DFT results

1. oxidative addition RhCl(PF3)2(g) + HCl(g) → RhHCl2(PF3)2(g): transition-state theory with Eckart tunneling on CCSD(T)//ωB97X-D3(BJ) (remark: the same calculation in ωB97M-V missed its lab check on rates; overstated, as the saddle lies below the reactants; may be far slower at low pressure; its basis overbinds saddles with such heavy atoms, so the barrier is probably too low) log10 of the bimolecular rate constant in cm³/(molecule·s) at 100 °C (high-pressure limit) -12.2, log10 of the bimolecular rate constant in cm³/(molecule·s) at 200 °C (high-pressure limit) -12.4, log10 of the bimolecular rate constant in cm³/(molecule·s) at 300 °C (high-pressure limit) -12.5, log10 of the bimolecular rate constant in cm³/(molecule·s) at 400 °C (high-pressure limit) -12.5